1. rock-salt TiC (Fm-3m), O migration by the vacancy mechanism, path: the lowest for long-range travel, on C's site, paired with a vacancy of C: DFT-r2SCAN (remark: not checked against measurements) diffusion barrier 3.33 eV